Q: What does vdW-DF-cx give for a two-dimensional crystal of MoSSe (under an in-plane biaxial strain of +1%) (remark: without LO-TO splitting)?
A: The highest zone-center phonon is 432 cm⁻¹.

Q: What does r²SCAN give for GaIn2O6Sc in R3 (+2% biaxial (0001) strain at constant perpendicular cell length)?
A: The hole mass (harmonic mean over directions) is 1.803 m_e.

Task: estimate the PBE result for rutile TiO2 in P42/mnm (+1.5% biaxial strain in the (001) plane, other dimensions held).
Answer: energy relative to the unstrained cell 6.265 meV/atom and mean in-plane stress, positive in tension 5.918 GPa

Task: estimate the PBEsol result for Ni2GeSi in Pmn21 (+1% uniaxial strain along [010]).
Answer: density of states within about 0.2 eV of the Fermi level 0.294 states/eV per atom, energy relative to the unstrained cell 0.644 meV/atom and uniaxial stress, positive in tension 1.572 GPa